alpha-quartz SiO2 [P3221], interstitial Ag, net spin 1 μB at charge +2 and 0 μB at charge +1 by DD-r²SCAN (remark: such values missed their lab check) => spectral width of the emission at T = 0 K (e⁻ capture, initial q = +2) 0.65 eV